Within r²SCAN-D4/SMD//B3LYP-D4, HF-mediated Zr–O bond scission in the ZrO2 model cluster ZrF3-OZr(OH)3 in water (3 further explicit waters, etchant at 1 mol/L, an alternative to the lowest path found, a path on which the metal first binds the new group) (remark: this method missed its lab check; the metal has fewer neighbors than in many solids, so may react far more easily than its film; the metal may hold too few waters; ωB97M-V's barriers on metals are below measured ones; forms with a further bridge, which can be much lower, were left out) is found to have a Gibbs free energy of activation ΔG‡ at 25 °C for the greatest climb from the reactants or any previously reached minimum of 53.2 kJ/mol. Within DLPNO-CCSD(T)/CBS//B3LYP-D4 plus ωB97M-V/SMD solvation, the aqueous cleavage of the Si-O bond of Si(OH)3-OSiH3 (a cluster model of SiO2) by OH⁻ (3 further explicit waters, etchant at 1 mol/L, associative path) (remark: this method missed its lab check) is found to have a Gibbs free energy of activation ΔG‡ at 25 °C for the greatest climb from the reactants or any previously reached minimum of 57.9 kJ/mol and a decadic logarithm of the Eyring–Polanyi rate per bond in s⁻¹ at 25 °C with etchant at 1 mol dm⁻³ of 2.6. HF-mediated Ga–N bond scission in the GaN model cluster Ga(OH)2(H2O)-NH2 in water (3 further explicit waters, etchant at 1 mol/L, a path on which the metal first binds the new group) was studied in r²SCAN-D4/SMD//B3LYP-D4 (remark: this method missed its lab check; the metal has fewer neighbors than in many solids, so may react far more easily than its film; the metal may hold too few waters; ωB97M-V's barriers on metals are below measured ones), where its Gibbs free energy of activation ΔG‡ at 25 °C for the greatest climb from the reactants or any previously reached minimum equals 38.3 kJ/mol and its decadic logarithm of the Eyring–Polanyi rate per bond in s⁻¹ at 25 °C with etchant at 1 mol dm⁻³ equals 6.1. the Si(NHSiH3)(OSiH3)(OH)-NHSiH3 + F⁻ reaction in water (Si–N cleavage, silicon oxynitride cluster model) (3 further explicit waters, etchant at 1 mol/L, an alternative to the lowest path found, associative path) was studied in r²SCAN-D4/SMD//B3LYP-D4 (remark: this method missed its lab check; ωB97M-V's Si-N barriers are far below those from measured etch rates), where its Gibbs free energy of activation ΔG‡ at 25 °C for the greatest climb from the reactants or any previously reached minimum equals 53.8 kJ/mol. water-induced Si–C bond rupture in a low-κ organosilicate modeled as a Si(CH3)2(OH)-CH3 cluster in aqueous solution (3 further explicit waters, in pure water, an alternative to the lowest path found, direct path with no adduct) was studied in ωB97M-V/C-PCM//B3LYP-D4 (remark: this method missed its lab check), where its Gibbs free energy of activation ΔG‡ at 25 °C for the greatest climb from the reactants or any previously reached minimum equals 223.7 kJ/mol. the aqueous reaction of H3PO4 with Si(OH)3–NHSi(OH)3 (a molecular model of silicon nitride) to cleave the Si–N linkage (3 further explicit waters, etchant at 1 mol/L, associative path) was studied in ωB97M-V/C-PCM//B3LYP-D4 (remark: this method missed its lab check; ωB97M-V's Si-N barriers are far below those from measured etch rates), where its Gibbs free energy of activation ΔG‡ at 25 °C for the greatest climb from the reactants or any previously reached minimum equals 35.1 kJ/mol and its decadic logarithm of the Eyring–Polanyi rate per bond in s⁻¹ at 25 °C with etchant at 1 mol dm⁻³ equals 6.6. Within ωB97M-V/C-PCM//B3LYP-D4, HF2⁻-mediated Ge–O bond scission in the GeO2 model cluster GeF3-OGe(OH)3 in water (3 further explicit waters, etchant at 1 mol/L, associative path) (remark: this method missed its lab check) is found to have an activation free energy at 25 °C (largest rise from the reactants or any earlier minimum, on or off the pathway) of 38.3 kJ/mol and a decadic logarithm of the Eyring–Polanyi rate per bond in s⁻¹ at 25 °C with etchant at 1 mol dm⁻³ of 6.1. Ge–H bond cleavage by H2O in the Ge(GeH3)2(SiH3)–H cluster model of SiGe in aqueous solution (3 further explicit waters, in pure water, direct path with no adduct) was studied in LC-ωPBE-D3(BJ)/SMD//B3LYP-D4 (remark: this method missed its lab check; ωB97M-V's barriers for Ge and SiGe are far above those from measured etch rates), where its Gibbs free energy of activation ΔG‡ at 25 °C for the greatest climb from the reactants or any previously reached minimum equals 197.8 kJ/mol and its log10 of the reaction rate per bond in 1/s from the Eyring equation for pure water at 25 °C equals -21.9.